## a shorted capacitor of tetragonal (P4mm) PbZr0.5Ti0.5O3 (001) between Ni(001) electrodes, 16 cation planes thick, ending in (Zr,Ti)O2 below and PbO above, ordered alloy, fcc Ni strained to fit the film, single domain, polarized toward the top interface, at the interface that the polarization points toward
r²SCAN+rVV10 results
remark: not checked against measurements
areal density of contacts from the film's O to the electrode's Ni: 3.1 per nm²
shortest length of contacts from the film's O to the electrode's Ni: 2.04 Å
mean length of contacts from the film's O to the electrode's Ni: 2.04 Å
areal density of contacts from the film's Pb to the electrode's Ni: 12.6 per nm²
shortest length of contacts from the film's Pb to the electrode's Ni: 2.62 Å
mean length of contacts from the film's Pb to the electrode's Ni: 2.64 Å